BaAl₄O₇ (space group Pmn2₁), electron self-trapping by r²SCAN (remark: no self-trapped carrier was found) => E_trap 0.00 eV